Calculated properties

Formula & Symmetry & System & Functional & CO adsorption energy (HSE06+D4) [eV] \\
\hline
Bi4GeSe7 & P-3m1 & (0001) surface plane & the study of adsorption in HSE06+D4 (starting from r2SCAN+D4's structures) & -0.21 \\